Calculated properties

α-cristobalite SiO2(101) with 4.9 NH2 per nm², etch step (*O)3Si(NH2) + HF(g) → (*O)2SiF(NH2) + *OH (HF breaking the Si-O back bond, with a neighbouring group of the surface as the proton's relay), 1.63 nm² cell by HSE06-D3(BJ)//r2SCAN+rVV10 with a ωB97M-V cluster correction (remark: r2SCAN+rVV10 missed its lab check on barriers; the surface is metastable, as it has a lower form) -> activation energy from the adsorbed state 1.41 eV, transition state energy ETS referenced to the free reactants 0.71 eV, reverse activation barrier 0.94 eV
Ge(110) surface with each topmost Ge atom bonded to one H atom, etch step (*Ge)(*GeH)2Ge• + Cl2(g) → (*Ge)(*GeH)2GeCl + Cl(g) (the dangling bond taking Cl from Cl2), supercell cross-section 1.36 nm² by r2SCAN+rVV10 (remark: this method missed its lab check on barriers; no saddle was found; semilocal DFT tends to lower or remove radicals' barriers; the barrier from the intact adsorbed state is unknown) -> energy barrier measured from the path's initial state 0.00 eV